Simulation summary

compound & space group & method & result \\
\hline
BaSiP2O8 & C2/m & DFT (r2SCAN) & electron effective mass m* 0.53 mₑ \\
RePd5Si & P4/mmm & DFT (r2SCAN) & cell length a 3.939 Å; cell length c 6.833 Å; calculated density 11.69 g/cc; average nearest-neighbour interatomic distance 2.537 Å \\